Formula; Space group; System; Method; Result
magnesium oxide; -; Pb incorporated on the Mg sublattice (PbMg), neutral charge state; r²SCAN; diagonal element of the isotropic on-site force-constant matrix of Pb 16.5 eV/Å²
4H-silicon carbide; -; Pb incorporated on the C sublattice (PbC), 4H phase, neutral defect on the C h site; r²SCAN; "smallest eigenvalue of the on-site force-constant matrix of Pb 26.1 eV/Å²; Pb self-force constant in the principal direction of intermediate stiffness 27.2 eV/Å²; on-site force constant of Pb along the stiffest direction 27.2 eV/Å²"
zinc-blende GaAs; F-43m; Pb on Ga's site, charge +1; r²SCAN; diagonal element of the isotropic on-site force-constant matrix of Pb 10.3 eV/Å²
zincblende GeSi; F-43m; Pb incorporated on the Si sublattice (PbSi), ordered structure, neutral charge state; r²SCAN; diagonal element of the isotropic on-site force-constant matrix of Pb 11.3 eV/Å²
germanium; -; substitutional Pb dopant (PbGe), neutral charge state; r²SCAN; diagonal element of the isotropic on-site force-constant matrix of Pb 10.8 eV/Å²